Crystal; System; Theory; Remark; V(r = 2 Å) [eV]; V(r = 2.2 Å) [eV]; V(r = 2.4 Å) [eV]; V(r = 2.6 Å) [eV]
isolated neutral La–Pb diatomic system; lowest state found, referenced to the free atoms; scalar-relativistic PBE0; "not checked against measurements; lacks spin-orbit coupling, which matters here"; 6.903; 1.838; -0.634; -1.614